We ran PBEsol on Mg1 Pd1 Rh1 Sc1 [F-43m, #216] (remark: without LO-TO splitting) and found that its highest Γ-point phonon frequency is 294 cm⁻¹.

When Bi1 Ca2 S1 [R-3m, #166] is calculated with PBEsol (remark: without LO-TO splitting), the highest Γ-point phonon frequency is 240 cm⁻¹.

When CoTi2Si2 [P4/mbm] is calculated with PET-OMat-S (machine-learned potential) (remark: without LO-TO splitting), the highest Γ-point phonon frequency is 465 cm⁻¹.

When Cs2 H5 N1 [Cm, #8] is calculated with PBEsol (remark: without LO-TO splitting), the highest Γ-point phonon frequency is 3197 cm⁻¹.

When Pt3Pd7 [C2/m] is calculated with PBEsol (remark: without LO-TO splitting), the highest Γ-point phonon frequency is 224 cm⁻¹.

When Cu1 La8 Sn2 [P-1, #2] is calculated with PET-OMAD-S (machine-learned potential) (remark: without LO-TO splitting), the highest Γ-point phonon frequency is 161 cm⁻¹.

We ran MACE-MPA-0 (machine-learned potential) on Ag3 Mn1 Se4 [I-42m, #121] (remark: without LO-TO splitting) and found that its highest Γ-point phonon frequency is 267 cm⁻¹.

When Ti2Mo2N3 [I4/mmm] is calculated with PBEsol (remark: without LO-TO splitting), the highest Γ-point phonon frequency is 670 cm⁻¹.

We ran PBEsol on Cs2NbCl4I2 [I4/mmm] (remark: without LO-TO splitting) and found that its highest Γ-point phonon frequency is 310 cm⁻¹.

When Au1 P1 Sr1 [I-4m2, #119] is calculated with PBEsol (remark: without LO-TO splitting), the highest Γ-point phonon frequency is 311 cm⁻¹.

When Co1 Ni1 Pt2 [R-3m, #166] is calculated with PBEsol (remark: without LO-TO splitting), the highest Γ-point phonon frequency is 259 cm⁻¹.

When In1 Pt1 Rh2 [I4/mmm, #139] is calculated with PBEsol (remark: without LO-TO splitting), the highest Γ-point phonon frequency is 221 cm⁻¹.

We ran PBEsol on C4 V1 W1 Zr2 [R3m, #160] (remark: without LO-TO splitting) and found that its highest Γ-point phonon frequency is 675 cm⁻¹.

We ran SevenNet-0 (machine-learned potential) on Al1 Mo1 Sb1 [I4mm, #107] (remark: without LO-TO splitting) and found that its highest Γ-point phonon frequency is 265 cm⁻¹.

When Ru1 Sc2 Zn4 [P4/nmm, #129] is calculated with PBEsol (remark: without LO-TO splitting), the highest Γ-point phonon frequency is 300 cm⁻¹.

We ran PBEsol on Au1 Cl1 Cs1 F2 [C2/m, #12] (remark: without LO-TO splitting) and found that its highest Γ-point phonon frequency is 582 cm⁻¹.

When TiV6Mo5 [Cmmm] is calculated with PBEsol (remark: without LO-TO splitting), the highest Γ-point phonon frequency is 297 cm⁻¹.

When Mg5Pd4Ni [P4/mmm] is calculated with MACE-MPA-0 (machine-learned potential) (remark: doubtful: it relaxed to a cell whose proportions differ from the given one's by over 8%; without LO-TO splitting), the highest Γ-point phonon frequency is 289 cm⁻¹.

We ran SevenNet-l3i5 (machine-learned potential) on Ca1 Ni2 Sb2 Zr1 [R3m, #160] (remark: without LO-TO splitting) and found that its highest Γ-point phonon frequency is 222 cm⁻¹.

We ran PBEsol on Ca1 O3 Ru1 [R-3c, #167] (remark: without LO-TO splitting) and found that its highest Γ-point phonon frequency is 641 cm⁻¹.

We ran PBEsol on Ir1 Mg1 P1 [P2$_1$/c, #14] (remark: without LO-TO splitting) and found that its highest Γ-point phonon frequency is 478 cm⁻¹.

When MgZr2N [R3m] is calculated with PET-MAD-S 1.6 (machine-learned potential) (remark: without LO-TO splitting), the highest Γ-point phonon frequency is 496 cm⁻¹.

When Co1 Cu1 Ni2 [R-3m, #166] is calculated with PBEsol (remark: without LO-TO splitting), the highest Γ-point phonon frequency is 298 cm⁻¹.

We ran PET-MAD-S 1.6+D3(BJ) (machine-learned potential) on Cs2MgSnTe4 [I-42m] (remark: without LO-TO splitting) and found that its highest Γ-point phonon frequency is 253 cm⁻¹.